Computed values

At the r²SCAN level, K2SnO2 (P212121, no. 19) (remark: signs depend on the cell's orientation) shows a 63 component of the linear electro-optic tensor r of 0.70 pm/V, a 52 component of the linear electro-optic tensor r of 0.28 pm/V and a 41 component of the linear electro-optic tensor r of 0.02 pm/V.
At the r²SCAN and r²SCAN+rVV10 level, CsHoSiS4 (P212121) (remark: signs depend on the cell's orientation) shows a 52 component of the linear electro-optic tensor r of 0.70 pm/V, a 63 component of the linear electro-optic tensor r of 0.30 pm/V and a 41 component of the linear electro-optic tensor r of 0.25 pm/V.
At the r²SCAN and r²SCAN+rVV10 level, BiO(IO3) (Pca21) (remark: signs depend on the cell's orientation) shows a 33 component of the linear electro-optic tensor r of 6.79 pm/V, a 13 component of the linear electro-optic tensor r of 6.66 pm/V, a 51 component of the linear electro-optic tensor r of 4.42 pm/V, a 42 component of the linear electro-optic tensor r of -1.92 pm/V and a 23 component of the linear electro-optic tensor r of -0.72 pm/V.
According to r²SCAN, CaMg3Si4O12 (C2) (remark: signs depend on the cell's orientation) has a 22 component of the linear electro-optic tensor r of 0.64 pm/V, a 12 component of the linear electro-optic tensor r of 0.51 pm/V, a 61 component of the linear electro-optic tensor r of 0.33 pm/V, a 32 component of the linear electro-optic tensor r of -0.27 pm/V, a 43 component of the linear electro-optic tensor r of -0.23 pm/V and a 63 component of the linear electro-optic tensor r of -0.22 pm/V.